First-principles data

rock-salt strontium selenide, at 6 GPa / PBE0 / calculated bandgap energy 3.79 eV; vs expt.: SrSe (NaCl structure, Fm-3m) at ambient pressure: band gap 3.81 eV (2 K, indirect, X-Gamma)
ZrTaSi₂ (zirconium tantalum silicide) (#166) / PBEsol+SOC (remark: doubtful: it includes the strain energy of another functional's geometry) / formation enthalpy -0.43 eV per atom
strontium hydride chloride (#129) / HSE06@PBE / calculated bandgap energy 5.04 eV
half-Heusler NiSbSc (#216) / r²SCAN / mean atomic volume 18.8 Å^3/atom